First-principles data

## glassy Ga2O3, O atom (bonded to 3 Ga; 3.03 Å from the defect) at interstitial H (charge -1; as H on metal; nearest metals Ga at 1.6 Å, Ga at 1.8 Å, Ga at 3.3 Å, Ga at 3.3 Å and Ga at 3.4 Å)
r2SCAN meta-GGA results
remark: such values missed their lab check; a learned potential made the glass; usually not the lowest form at this charge
¹⁷O quadrupolar coupling constant C_Q: 4.66 MHz
η (EFG): 0.40